DFT results

At the r²SCAN level, Au5Ni4 (space group C2/m) (spin-paired calculation) (remark: doubtful) shows an average DOS within approximately ±0.4 eV of the Fermi level of 1.501 states/eV per atom.
According to HSE, Co3CuSe4S4 (space group C2/m) (strained +3% in shear between [010] and [100]) has an average DOS within approximately ±0.4 eV of the Fermi level of 0.226 states/eV per atom, a strain energy E_s of 1.514 meV per atom and a τ_shear of 0.956 GPa.
According to TM, BaSrCo4P8 (space group P4/mmm) (under biaxial strain of +2% in the (001) plane) has an average DOS within approximately ±0.4 eV of the Fermi level of 0.553 states/eV per atom.
At the rev-vdW-DF2 level, La4Zn4Al3In (space group Pm) (-1.5% uniaxial strain along [100]) shows an average DOS within approximately ±0.4 eV of the Fermi level of 0.614 states/eV per atom.